Simulation summary

LDA gives Li2MgSnSe2S2 (space group Pc) (remark: doubtful: it includes the strain energy of another functional's geometry) an energy relative to the composition-weighted average of Li2MgSnS4 and Li2MgSnSe4 in their Pc forms of -1.393 meV atom⁻¹.